When the point defect O<sub>Te</sub> in Bi1 Sb1 Te3 (P2/m, No. 10) (ordered alloy, 2n, first shell of 1 Sb plus 2 Bi averaging 3.04 Å, optimal growth conditions for this defect, elemental-referenced chemical potentials -2.2 eV for O and 0 eV for Te) is calculated with r²SCAN+rVV10 with HSE06 band edges (remark: an unsure finite-size correction; a lower state may be missing; not checked against measurements), the energy of formation for net charge 0 with the electron chemical potential at the VBM is 1.50 eV and the defect formation energy E^f for a mid-gap Fermi level is 1.50 eV. When the point defect Fe<sub>i</sub> in ferroelectric orthorhombic ZrO<sub>2</sub> (under the most favourable growth conditions for the dopant, Δμ_Fe = 0 eV relative to the elemental phase) is calculated with r²SCAN with HSE06 band edges (remark: a lower state may be missing; an unsure finite-size correction; not checked against measurements), the energy of formation for net charge +5 with the electron chemical potential at the VBM is -6.49 eV. We ran r²SCAN with HSE06 band edges on the point defect Nb<sub>C</sub> in C1 N4 Si2 (Aea2, No. 41) (μ_Nb = -2.85 eV and μ_C = 0 eV, referenced to the elements) (remark: the host itself is unstable; the chemical potentials are unsure; not converged with the cell's size; not checked against measurements) and found that its energy of formation for net charge +2 with the electron chemical potential at the VBM is 0.52 eV, its energy of formation for net charge +1 with the electron chemical potential at the VBM is 1.12 eV, its energy of formation for net charge 0 with the electron chemical potential at the VBM is 4.36 eV, its energy of formation for net charge -1 with the electron chemical potential at the VBM is 7.68 eV, its energy of formation for net charge -2 with the electron chemical potential at the VBM is 12.12 eV and its defect formation energy E^f for a mid-gap Fermi level is 4.01 eV. When the point defect Co<sub>i</sub> in B-Ta<sub>2</sub>O<sub>5</sub> (Δμ<sub>i</sub> = 0 for all elements, relative to the elemental phases) is calculated with HSE (remark: a lower state may be missing; an unsure finite-size correction; a hybrid suits this metal reservoir poorly; not checked against measurements), the energy of formation for net charge +5 with the electron chemical potential at the VBM is -8.85 eV. When the point defect Gd<sub>Hf</sub> in ordered Hf<sub>0.5</sub>Zr<sub>0.5</sub>O<sub>2</sub> (P2<sub>1</sub>, No. 4) (alloy with ordered site occupancies, growth conditions best suited to forming the defect, μ_Gd − μ_Gd(elemental) = -7.92 eV, μ_Hf − μ_Hf(elemental) = -9.21 eV) is calculated with r²SCAN with HSE06 band edges (remark: the guest's 4f shell is frozen; not checked against measurements), the energy of formation for net charge +1 with the electron chemical potential at the VBM is 1.28 eV, the energy of formation for net charge -1 with the electron chemical potential at the VBM is 2.66 eV and the defect formation energy E^f for a mid-gap Fermi level is -0.19 eV. We ran r²SCAN with HSE06 band edges on interstitial Co in MgAl2O4 spinel (Fd-3m) (in the growth that favours it most, with chemical potentials relative to the elements of 0 eV for Co) (remark: a lower state may be missing; an unsure finite-size correction; not checked against measurements) and found that its energy of formation for net charge +4 with the electron chemical potential at the VBM is -4.36 eV and its energy of formation for net charge +3 with the electron chemical potential at the VBM is -4.02 eV. When the point defect Si<sub>i</sub> in ordered In<sub>0.25</sub>Al<sub>0.75</sub>P (P-43m, No. 215) (ordered alloy, under the most favorable growth conditions for the defect, Δμ_Si = 0 eV relative to the elemental phase) is calculated with r²SCAN with HSE06 band edges (remark: a lower state may be missing; the guest may have taken a host atom's site; an unsure finite-size correction; not checked against measurements), the energy of formation for net charge +4 with the electron chemical potential at the VBM is 0.09 eV. When the point defect Er<sub>Ba</sub> in rhombohedral BaTiO<sub>3</sub> (μ_Er = 0 eV and μ_Ba = 0 eV, referenced to the elements) is calculated with r²SCAN with HSE06 band edges (remark: the guest's 4f shell is frozen; not checked against measurements), the energy of formation for net charge +1 with the electron chemical potential at the VBM is -3.33 eV and the defect formation energy E^f for a mid-gap Fermi level is -1.35 eV. When the point defect Si<sub>In</sub> in ordered In<sub>0.5</sub>Al<sub>0.5</sub>P (P-4m2, No. 115) (best-case growth conditions for incorporation, μ_Si = 0 eV and μ_In = -0.39 eV with the elemental standard states as zero) is calculated with r²SCAN with HSE06 band edges (remark: not checked against measurements), the energy of formation for net charge +1 with the electron chemical potential at the VBM is -0.91 eV, the energy of formation for net charge -1 with the electron chemical potential at the VBM is 3.63 eV and the defect formation energy E^f for a mid-gap Fermi level is 0.22 eV. We ran r²SCAN with HSE06 band edges on interstitial C in MgZn3Se4 (P-43m) (an ordered alloy, in the growth that favours it most, with chemical potentials relative to the elements of 0 eV for C) (remark: a lower state may be missing; not checked against measurements) and found that its energy of formation for net charge +3 with the electron chemical potential at the VBM is 3.93 eV, its energy of formation for net charge +2 with the electron chemical potential at the VBM is 3.62 eV, its energy of formation for net charge +1 with the electron chemical potential at the VBM is 4.11 eV, its energy of formation for net charge 0 with the electron chemical potential at the VBM is 5.32 eV, its energy of formation for net charge -1 with the electron chemical potential at the VBM is 7.36 eV and its energy of formation for net charge -2 with the electron chemical potential at the VBM is 10.12 eV. When the point defect Sb<sub>Ga</sub> in luzonite-type Ga<sub>0.75</sub>Al<sub>0.25</sub>As (alloy with ordered site occupancies, growth conditions best suited to forming the defect, μ_Sb − μ_Sb(elemental) = 0 eV, μ_Ga − μ_Ga(elemental) = -0.9 eV) is calculated with r²SCAN with HSE06 band edges (remark: not checked against measurements), the energy of formation for net charge +2 with the electron chemical potential at the VBM is 0.09 eV, the energy of formation for net charge +1 with the electron chemical potential at the VBM is 0.79 eV, the energy of formation for net charge 0 with the electron chemical potential at the VBM is 1.92 eV, the energy of formation for net charge -1 with the electron chemical potential at the VBM is 3.75 eV, the energy of formation for net charge -2 with the electron chemical potential at the VBM is 5.73 eV and the defect formation energy E^f for a mid-gap Fermi level is 1.62 eV. We ran r²SCAN with HSE06 band edges on the point defect Ce<sub>Mg</sub> in ordered Mg<sub>0.5</sub>Zn<sub>0.5</sub>O (Pmc2<sub>1</sub>, No. 26) (alloy with ordered site occupancies, growth conditions best suited to forming the defect, μ_Ce − μ_Ce(elemental) = -4.6 eV, μ_Mg − μ_Mg(elemental) = -2.66 eV) (remark: the host itself is unstable; the chemical potentials are unsure; an unsure finite-size correction; not checked against measurements) and found that its energy of formation for net charge +2 with the electron chemical potential at the VBM is -3.73 eV and its defect formation energy E^f for a mid-gap Fermi level is 0.14 eV. When the point defect Cd<sub>Mo</sub> in 2H-MoTe<sub>2</sub> (P6<sub>3</sub>/mmc, No. 194) (best-case growth conditions for incorporation, μ_Cd = -1.03 eV and μ_Mo = -0.92 eV with the elemental standard states as zero) is calculated with r²SCAN+rVV10 with HSE06 band edges (remark: not converged with the cell's size; not checked against measurements), the energy of formation for net charge +2 with the electron chemical potential at the VBM is 3.00 eV. We ran r²SCAN with HSE06 band edges on the point defect Fe<sub>Nb</sub> in rhombohedral LiNbO<sub>3</sub> (R3c, No. 161) (best-case growth conditions for incorporation, μ_Fe = -2.64 eV and μ_Nb = -7.72 eV with the elemental standard states as zero) (remark: an unsure finite-size correction; not checked against measurements) and found that its energy of formation for net charge +7 with the electron chemical potential at the VBM is -4.12 eV and its energy of formation for net charge +6 with the electron chemical potential at the VBM is -4.83 eV. We ran r²SCAN with HSE06 band edges on the point defect Er<sub>Al</sub> in ordered In<sub>0.25</sub>Al<sub>0.75</sub>As (P-43m, No. 215) (alloy with ordered site occupancies, growth conditions best suited to forming the defect, μ_Er − μ_Er(elemental) = -3.52 eV, μ_Al − μ_Al(elemental) = -1.25 eV) (remark: the guest's 4f shell is frozen; not checked against measurements) and found that its energy of formation for net charge +1 with the electron chemical potential at the VBM is 2.61 eV, its energy of formation for net charge 0 with the electron chemical potential at the VBM is 1.77 eV and its defect formation energy E^f for a mid-gap Fermi level is 1.77 eV. We ran r²SCAN+rVV10 with HSE06 band edges + a hydrogenic model with r²SCAN's band mass on the point defect C<sub>Bi</sub> in rhombohedral Bi<sub>2</sub>Se<sub>3</sub> (R-3m, No. 166) (best-case growth conditions for incorporation, μ_C = 0 eV and μ_Bi = -1.09 eV with the elemental standard states as zero) (remark: not checked against measurements) and found that its energy of formation for net charge 0 with the electron chemical potential at the VBM is 3.56 eV. When Cu on Ce's site in fluorite CeO2 (in the growth that favours it most, with chemical potentials relative to the elements of -0.47 eV for Cu and -8.97 eV for Ce) is calculated with r²SCAN with HSE06 band edges (remark: not checked against measurements), the energy of formation for net charge +4 with the electron chemical potential at the VBM is -1.09 eV, the energy of formation for net charge +2 with the electron chemical potential at the VBM is 0.70 eV, the energy of formation for net charge +1 with the electron chemical potential at the VBM is 2.34 eV, the energy of formation for net charge 0 with the electron chemical potential at the VBM is 3.86 eV, the energy of formation for net charge -1 with the electron chemical potential at the VBM is 4.70 eV and the defect formation energy E^f for a mid-gap Fermi level is 2.88 eV. We ran r²SCAN with HSE06 band edges on the point defect Ta<sub>i</sub> in ordered Ga<sub>0.25</sub>Al<sub>0.75</sub>P (P-43m, No. 215) (ordered alloy, under the most favorable growth conditions for the defect, Δμ_Ta = -1 eV relative to the elemental phase) (remark: a lower state may be missing; an unsure finite-size correction; not checked against measurements) and found that its energy of formation for net charge +5 with the electron chemical potential at the VBM is 2.67 eV and its energy of formation for net charge +3 with the electron chemical potential at the VBM is 2.20 eV. We ran r²SCAN with HSE06 band edges on Br on O's site in Pb2ZrTiO6 (R3m) (on the 9b site with 1 Ti + 1 Zr neighbours at a mean 2.05 Å, in the growth that favours it most, with chemical potentials relative to the elements of -1.92 eV for Br and -2.49 eV for O) (remark: not converged with the cell's size; not checked against measurements) and found that its energy of formation for net charge +1 with the electron chemical potential at the VBM is 1.11 eV and its defect formation energy E^f for a mid-gap Fermi level is 3.05 eV. We ran r²SCAN with HSE06 band edges on As on N's site in Al7BN8 (Cm) (an ordered alloy, on the 2a site with 1 B + 3 Al neighbours at a mean 1.83 Å, in the growth that favours it most, with chemical potentials relative to the elements of 0 eV for As and -2.01 eV for N) (remark: the host itself is unstable; the chemical potentials are unsure; not converged with the cell's size; not checked against measurements) and found that its energy of formation for net charge +2 with the electron chemical potential at the VBM is 0.55 eV, its energy of formation for net charge +1 with the electron chemical potential at the VBM is 1.97 eV, its energy of formation for net charge 0 with the electron chemical potential at the VBM is 3.40 eV and its defect formation energy E^f for a mid-gap Fermi level is 3.40 eV. We ran r²SCAN with HSE06 band edges on Au on Te's site in α-TeO2 (P41212) (in the growth that favours it most, with chemical potentials relative to the elements of 0 eV for Au and -0.97 eV for Te) (remark: an unsure finite-size correction; not checked against measurements) and found that its energy of formation for net charge -5 with the electron chemical potential at the VBM is 16.91 eV. When the point defect Nb<sub>B</sub> in zincblende BN (best-case growth conditions for incorporation, μ_Nb = -0.86 eV and μ_B = -0.84 eV with the elemental standard states as zero) is calculated with r²SCAN with HSE06 band edges (remark: not converged with the cell's size; an unsure finite-size correction; not checked against measurements), the energy of formation for net charge +2 with the electron chemical potential at the VBM is 5.14 eV. We ran r²SCAN+rVV10 with HSE06 band edges + a polaron self-interaction correction on the point defect As<sub>i</sub> in zinc telluride ZnTe (F-43m, No. 216) (under the most favourable growth conditions for the dopant, Δμ_As = 0 eV relative to the elemental phase) (remark: a lower state may be missing; not checked against measurements) and found that its energy of formation for net charge 0 with the electron chemical potential at the VBM is 3.06 eV and its defect formation energy E^f for a mid-gap Fermi level is 3.06 eV. When Na on Zn's site in Zn4SeS3 (P-43m) (an ordered alloy, in the growth that favours it most, with chemical potentials relative to the elements of -1.93 eV for Na and -1.64 eV for Zn) is calculated with r²SCAN with HSE06 band edges + a polaron self-interaction correction (remark: not checked against measurements), the energy of formation for net charge 0 with the electron chemical potential at the VBM is 1.67 eV. When the point defect As<sub>i</sub> in rhombohedral Bi<sub>2</sub>Te<sub>3</sub> (R-3m, No. 166) (under the most favourable growth conditions for the dopant, Δμ_As = 0 eV relative to the elemental phase) is calculated with r²SCAN+rVV10 with HSE06 band edges (remark: a lower state may be missing; the defect may not keep this charge in a larger cell; not checked against measurements), the energy of formation for net charge -3 with the electron chemical potential at the VBM is 4.98 eV. We ran r²SCAN+rVV10 with HSE06 band edges on the point defect O<sub>As</sub> in ordered AlSb<sub>0.5</sub>As<sub>0.5</sub> (P-4m2, No. 115) (alloy with ordered site occupancies, growth conditions best suited to forming the defect, μ_O − μ_O(elemental) = -5.61 eV, μ_As − μ_As(elemental) = -1.22 eV) (remark: not checked against measurements) and found that its energy of formation for net charge +1 with the electron chemical potential at the VBM is 2.48 eV, its energy of formation for net charge 0 with the electron chemical potential at the VBM is 3.29 eV, its energy of formation for net charge -1 with the electron chemical potential at the VBM is 3.96 eV and its defect formation energy E^f for a mid-gap Fermi level is 3.15 eV. We ran r²SCAN with HSE06 band edges on Se on N's site in YAl3N4 (Cm) (an ordered alloy, on the 2a site with 4 Al neighbours at a mean 2.02 Å, in the growth that favours it most, with chemical potentials relative to the elements of -3.08 eV for Se and -2.89 eV for N) (remark: the host itself is unstable; the chemical potentials are unsure; not converged with the cell's size; not checked against measurements) and found that its energy of formation for net charge +1 with the electron chemical potential at the VBM is -2.17 eV and its defect formation energy E^f for a mid-gap Fermi level is -0.31 eV. When the point defect Zr<sub>Al</sub> in ordered Ga<sub>0.875</sub>Al<sub>0.125</sub>As (F-43m, No. 216) (alloy with ordered site occupancies, growth conditions best suited to forming the defect, μ_Zr − μ_Zr(elemental) = -2.46 eV, μ_Al − μ_Al(elemental) = -1.04 eV) is calculated with r²SCAN with HSE06 band edges (remark: not checked against measurements), the energy of formation for net charge +1 with the electron chemical potential at the VBM is 1.52 eV, the energy of formation for net charge 0 with the electron chemical potential at the VBM is 2.64 eV and the defect formation energy E^f for a mid-gap Fermi level is 2.26 eV.